1. amorphous indium zinc oxide with an atomic In:Zn ratio of 1:1, O atom (bonded to 4 In at 2.06 to 2.51 Å), undefected host, quenched structure no. 5: HSE06 on r2SCAN geometries (remark: such values missed their lab check; a learned potential made the glass) ¹⁷O NMR quadrupolar coupling parameter C_Q -2.56 MHz
2. baddeleyite-type hafnium(IV) oxide, sulfur–zirconium complex (S_O–Zr_Hf), +1 charge state, spin-1/2, at the O site with 3 Hf neighbors at an average distance of 2.08 Å, near-C1 symmetry: hybrid DFT (HSE06) (remark: this charge is never the stable one) summed spin population Σρ(Hf) 0.00 electrons, summed spin population Σρ(O) 0.43 electrons, summed spin population Σρ(S) 0.55 electrons, summed spin population Σρ(Zr) 0.02 electrons
3. pristine Ni(111), ordered monolayer of the phosphonic acid C12H11O3P (R-PO(OH)2 → RPO3H* + ½ H2, R = biphenyl-4-yl), surface density 3.85 molecules per nm², 2 in each cell: rev-vdW-DF2 number of adsorbate–surface bonds averaged over the molecules 3 per molecule, avg. bond length, adsorbate O to substrate Ni 2.08 Å
4. hydrogen interstitial defect in a-Ga-Zn-O, Ga/Zn = 1/5, 150-atom supercell, sample 2: HSE06 (relaxed in HSE06) (remark: a learned potential made the glass; not checked against measurements; the RPA puts such levels lower in energy) energy below the CB edge at which the formation energies of the most stable +1 site and the most stable -1 site cross (hydride only for charge -1) -0.51 eV, depth of the thermodynamic transition level ε(+1/-1) below the CBM, using the most stable site for each charge -0.51 eV
5. wurtzite gallium mononitride, iron–scandium complex (Fe_Ga–Sc_Ga), charge +1, spin 2, about C1 symmetry, nucleus: Ga with 4 N at 1.92 to 1.98 Å, 3.23 Å from the atom with the most spin: PBEsol on HSE06 geometries CQ(⁶⁹Ga) 17.6 MHz, Voronoi spin population of the atom 0.017 electrons
6. MFM capacitor at V = 0 (film: Pca21 ZrO2 (001), both electrodes: TiN (111) with Ti termination), 8 cation planes thick, rock-salt TiN strained to fit the film, abrupt single-domain model, polarization counted from cubic fluorite, with 1/2 N added for each outermost cation at its top interface, polarized away from the top interface, at the interface that the polarization points toward: r2SCAN+rVV10 (remark: not checked against measurements; the film reconstructed here) area-normalised count of contacts from film oxygen to electrode titanium 22.5 per nm², closest O(film)···Ti(electrode) contact 2.01 Å, average O(film)–Ti(electrode) contact distance 2.15 Å, area-normalised count of contacts from film zirconium to electrode titanium 22.5 per nm², closest Zr(film)···Ti(electrode) contact 2.74 Å, average Zr(film)–Ti(electrode) contact distance 3.20 Å
7. HF attack on a Ge(OH)F2-OSiH3 cluster representing oxidized SiGe with Ge–O bond rupture in aqueous medium, 1 M etchant, 3 more waters treated explicitly, associative channel: r2SCAN-D4/SMD//B3LYP-D4 (remark: this method missed its lab check) TS4 Gibbs energy ΔG referenced to the separate reactants at 25 °C (Ge–O bond rupture) 3.0 kJ mol⁻¹, G_rel of the product complex (25 °C, reference: infinitely separated reactants) -17.4 kJ mol⁻¹
8. α-cristobalite SiO2(101) slab bearing 4.9 single silanols (≡Si-OH) per square nanometer of surface, band of the Si-O stretch of OH bonded to Hf and Si (one mode per cell) at the reacting site after the step O-HfCl3* + iPrOH → O-HfCl2(OiPr)* + HCl (earlier: HfCl4 binds at O-H and loses Cl as HCl), slab model with a cell area of 1.6 nm²: rev-vdW-DF2 (remark: the product may have lower forms) average interatomic distance in the bonds that stretch 1.681 Å
9. amorphous indium gallium oxide with an atomic In:Ga ratio of 3:1, O atom (of a hydroxyl; neighbours In at 2.19 Å (which has 6 O), In at 2.24 Å (6 O), In at 2.48 Å (6 O); H at 0.979 Å; 0.98 Å from the defect) at interstitial H (charge +1; as a hydroxyl; nearest metals In at 2.5 Å, In at 2.7 Å, In at 2.9 Å, In at 3.0 Å and In at 3.1 Å): LAK with a full core hole on r2SCAN geometries (remark: such values missed their lab check; a learned potential made the glass) shift in the O K-edge absorption threshold with respect to the same atom without the defect 2.34 eV, shift in the center of gravity of the O K-edge absorption relative to the same atom without the defect 0.75 eV
10. 4H-carborundum, titanium–vacancy complex (Ti_Si–V_Si), hk configuration on Si sites, total magnetic moment 2 μ_B for q = -2 and 1 μ_B for q = -3: DD-r2SCAN (remark: such values missed their lab check) relaxation energy in charge state -2, from the equilibrium geometry of charge state -3 0.41 eV, Huang-Rhys parameter for charge state -2, from the relaxed geometry of charge state -3 6.8, effective phonon energy ħΩ in charge state -2, along the -2/-3 configuration coordinate 53 meV, relaxation energy in charge state -3, from the equilibrium geometry of charge state -2 0.40 eV, Huang-Rhys parameter for charge state -3, from the relaxed geometry of charge state -2 6.6, effective phonon energy ħΩ in charge state -3, along the -2/-3 configuration coordinate 54 meV
11. clean (100)-oriented TiN surface, C atom (in C4H12HfN2; bonded to 3 H and N; C-N 1.46 Å; one of 3 alike) of the adsorbed product of the step Hf(NMe2)3* → Hf(NMe2)2* + NMe2* (earlier: Hf(NMe2)4 dissociates at its bond to NMe2), coverage 0.86 × 10¹⁴ cm⁻²: r2SCAN ΔSCF on r2SCAN+rVV10 geometries (remark: not checked against measurements; the program warned about the relaxation's electronic state; the product may have lower forms) core-level C 1s binding-energy shift (relative to C bonded to 3 H and N in gaseous Hf(NMe2)4, a mean over 8 such atoms, after adding the adsorbate-free surface's work function) -1.78 eV, initial-state part of the C 1s shift (relative to C bonded to 3 H and N in gaseous Hf(NMe2)4, a mean over 8 such atoms, after adding the adsorbate-free surface's work function) 0.22 eV, final-state (screening) part of the C 1s shift (relative to C bonded to 3 H and N in gaseous Hf(NMe2)4, a mean over 8 such atoms, after adding the adsorbate-free surface's work function) -2.00 eV
12. amorphous phase of In-Ga-Zn-O with 2:3:1 cation stoichiometry, O atom (bonded to 3 In and 1 Ga at 1.98 to 2.28 Å), undefected host, quenched structure no. 8: DFT (r2SCAN) (remark: such values missed their lab check; a learned potential made the glass) ¹⁷O NMR quadrupolar coupling parameter C_Q -2.58 MHz, η (EFG) 0.78
13. C on O's site with added H near the interface of amorphous Al2O3 on bixbyite In2O3(001), 0.4 Å into the amorphous Al2O3 from interface 1: hybrid DFT (HSE06) (remark: one site in one model; this method missed its lab check) isotropic C-13 hyperfine parameter of the atom with the largest spin population, charge 0 76.8 MHz
14. (0001)-oriented beta-Si3N4 with surface concentrations of 6.0 NH2/nm2 and 6.0 NH/nm2, reaction N-SiH2(NHtBu)* + H → N-SiH(NHtBu)* + H2 (hydrogen abstraction by a radical; following N-H* + SiH2(NHtBu)2 → N-SiH2(NHtBu)* + tBuNH2; the grafted Si is bonded to one NH of the surface), computational cell spanning 1.50 nm^2: HSE06-D3(BJ)//r2SCAN+rVV10 (remark: not checked against measurements) reaction energy with reactants and products at infinite separation -0.53 eV, energy of reaction ΔEr at the most favourable site studied (reactants and products both separated) -0.61 eV, energy of reaction with all products still adsorbed, relative to the isolated reactants -0.60 eV, energy change on desorption of the product molecule (adsorbed → gas) 0.07 eV
15. additional N atom in a-Ru37Ta37N26, in one cell, at the highest saddle of the easiest endless path, with nearby atoms Ta 2.00, Ru 2.08, Ru 2.08, Ta 2.32, Ta 2.35 Å away, without zero-point energy: PBEsol on rescaled r2SCAN geometries (remark: not checked against measurements; exchange with the host's own atoms wasn't searched, and may be easier; for H in metallic glasses such barriers are mostly above the measured ones; a learned potential made the glass) Ea,perm (per atom, vs. N2 gas) 0.64 eV, diffusion activation energy ED 2.07 eV
16. bixbyite diindium trioxide in Ia-3, yttrium replacing indium, 6-coordinate In site, mean In–O bond length 2.19 Å, spin-only moments 1 μB (charge +1) and 0 μB (charge 0): DD-r2SCAN (remark: such values missed their lab check) vertical emission energy for radiative electron capture at charge state +1 1.55 eV
17. bare Al(111) surface, band of the antisymmetric deformation of CH3 bonded to N (4 modes per cell) at the reacting site after the step SiMe3(NMe2) → SiMe3* + NMe2*, slab model with a cell area of 1.1 nm²: DFT (PBEsol) (remark: not checked against measurements; the product may have lower forms) IIR per cell (E ⊥ surface) 3.3 km/mol
18. SiO2-on-silicon system with (111) substrate orientation, Si atom (bonded to 3 O at 1.62 to 1.65 Å and 1 Si at 2.33 Å; 1.5 Å from the defect's centre; 1.7 Å into the amorphous SiO2 from the interface) at an O vacancy (charge 0; 2.5 Å into the amorphous SiO2 from the interface) in a stack: PBEsol ΔSCF on HSE06 geometries (remark: atoms' shifts narrowly missed their lab check; one small model of the interface; the frozen core made Si's shifts 12% too large in test molecules; includes this model's interface dipole) Si 2p core-level shift relative to the mean binding energy inside defect-free Si 2.47 eV, initial-state term of the Si 2p XPS chemical shift, measured from the mean peak position within the Si layer of the defect-free model 0.96 eV, contribution of final-state effects to ΔEB(Si 2p), measured from the mean EB inside the Si without the defect 1.51 eV
19. gas-phase dissociative electron attachment e⁻ + ScCl2(NEt2) → ScCl2 + NEt2⁻: PBE0-D3(BJ)//ωB97X-D3(BJ) (remark: not checked against measurements) thermodynamic threshold (T = 0 K) 3.30 eV
20. MFM capacitor at V = 0 (film: Pca21 Hf0.5Zr0.5O2 (001), both electrodes: TaN (111) with Ta termination), 8 cation monolayers, ordered alloy, rock-salt TaN coherently strained to the film, ideal abrupt single-domain model, polarization with respect to cubic fluorite (Fm-3m), O-deficient top interface with 1/2 O missing per outermost cation, P away from the top interface: spin-polarized r2SCAN+rVV10 on geometries relaxed without spin (remark: not checked against measurements; an electrode reconstructed; an electrode reconstructed in the reference capacitor; includes any change in the interface's reconstruction) energy relative to the stoichiometric interface (O2 reference at 0 K, uncorrected) 5.28 eV per O removed
21. Ru(CH2CHCHCH2)(PhEt) adsorbed on Ru(0001) precovered with 7.5 CO per nm², 1.59 nm² cell, PhEt: ethylbenzene: rev-vdW-DF2 (remark: an adsorbate's ring lies on the surface, and has nearly left its metal; an adsorbed state may be short-lived) d_min(Ru_ads-Ru_surf) 2.53 Å, shortest C–Ru bond length between adsorbate and surface 2.16 Å, r_max(Ru–C), adsorbate-internal bonds 2.24 Å, d_max(C-C) within the adsorbate 1.52 Å
22. the reaction MoH2Cp2* → MoH2(Cp)* + (Cp)* on Mo(321) precovered with 1.8 (Cp) per nm², 1.67 nm² cell: r2SCAN+rVV10//rev-vdW-DF2 (remark: the same calculation in rev-vdW-DF2 missed its lab check on clean surfaces' barriers; the barrier may be far too high, as the path may not begin at the reactant's lowest pose; any barrier to entering the layer is left out) ETS − E(gas-phase reactant) -3.29 eV
23. columbium carbide in Fm-3m, lithium in an interstitial position: optB86b-vdW on r2SCAN geometries (remark: not checked against measurements) Li defect formation energy (reference: elemental bulk Li) 3.82 eV
24. P-4m2 phase of GaAlAs2 in which carbon substitutes for 6.25% of the arsenic atoms (1.4×10²¹ dopants per cm³), ordered-alloy model, periodic arrangement of neutral dopant atoms, cell size and shape as in the undoped r2SCAN bulk: DFT (r2SCAN) (remark: the same calculation in HSE06 missed its lab check) SOC correction to m*_opt for the undoped host with rigid bands filled to the same hole density 19 %